Crystal, Space group, Theory, Work function φ [eV]
LaThB4C2(0001), "R-3m, no. 166", PBEsol, 2.4
Sr3Ca2As3(11-20), "P63/mcm, no. 193", r2SCAN, 2.8
TiW2Au(1 0 2), "P42/mmc, no. 131", r2SCAN, 4.5
LaFe4P2(2 0 1), "P42/mnm, no. 136", r2SCAN, 3.5